DFT results

HfO₈W₃ (space group C222) by LAK (remark: doubtful: it includes the strain energy of another functional's geometry) -> E_f -2.31 eV per atom
Al₄Pt₂W (space group R3̄m) by optB88-vdW (remark: doubtful: it includes the strain energy of another functional's geometry) -> E_f -0.61 eV per atom
GaIn₄N₆Sc (space group P3) by SevenNet-l3i5+D3(BJ) (machine-learned potential) -> lowest optical phonon frequency at Γ (imaginary shown as negative) 93.69 1/cm
Al₃As₃Ga₂P₂ (space group Cm) by SevenNet-0 (machine-learned potential) -> Debye temperature ΘD from the average sound velocity 354.5 K
Ca₂Ni₃Pt (space group R3̄m) by r²SCAN -> elastic stiffness c33 194.2 GPa, elastic stiffness c44 50.80 GPa, polycrystalline Poisson's ratio ν (Hill average) 0.308, vL (polycrystal) 4.816 km s⁻¹, polycrystalline shear wave velocity 2.535 km s⁻¹, Debye temperature ΘD from the average sound velocity 335.5 K
CuHSe (space group Ama2) by PET-OMAD-S (machine-learned potential) -> lowest optical phonon frequency at Γ (imaginary shown as negative) 76.28 1/cm
Fe9Al2Pt (space group P-3m1) by PET-OMat-S (machine-learned potential) -> compression modulus 141 GPa
Ba2PdS (space group P4/mmm) by HSE12s (remark: doubtful: the gap is so narrow that the bands may be crossed or inverted) -> theoretical bandgap energy 0.02 eV